Calculated properties

Calculations on the reaction Rh(acac)3* → Rh(acac)2* + acac* on Rh(111) precovered with 3.2 C2H5 per nm² (1.57 nm² cell, acac: acetylacetonate) with RPBE//rev-vdW-DF2 (remark: any barrier to entering the layer is left out; DFT didn't follow the whole path) yield an energy of the transition state relative to the gas-phase reactant of 5.13 eV.
Calculations on the reaction NiCl2* → NiCl* + Cl* on Ni-terminated δ-Ni2Si(100) (axes b < a < c) precovered with 5.7 Cl per nm² (1.05 nm² cell) with optB88-vdW//rev-vdW-DF2 (remark: the same calculation in rev-vdW-DF2 missed its lab check on clean surfaces' barriers; the saddle has no imaginary mode on a rigid slab) yield an energy of the transition state relative to the gas-phase reactant of -2.50 eV and an energy of the transition state less that on the clean surface, both relative to the gas of 1.04 eV.
With RPBE//rev-vdW-DF2, we obtain for the reaction Ir(MeCp)(chd)* → Ir(cyclo[CH2CHCHCHCHCH])(MeCp)* + H* on Ir(211) precovered with 7.7 NH per nm² (1.82 nm² cell, chd: 1,3-cyclohexadiene) (remark: the barrier may be far too high, as the path may not begin at the reactant's lowest pose; the barrier may be too low, as DFT didn't follow the whole path; DFT didn't follow the whole path) an energy of the transition state relative to the gas-phase reactant of 2.89 eV.
With r²SCAN+rVV10//rev-vdW-DF2, we obtain for the reaction SiHCl3* → SiHCl2* + Cl* on Si-terminated C54-TiSi2(111) precovered with 10.3 Cl per nm² (1.36 nm² cell) (remark: the same calculation in rev-vdW-DF2 missed its lab check on clean surfaces' barriers; the layer has a lower arrangement that the search missed; the surface itself rearranges; counts from the reactant's rearranged layer; the top may be too high, as its layer is in a higher form than the reactant's; may include a further rebuilding of the surface) an energy of the transition state relative to the gas-phase reactant of 2.14 eV.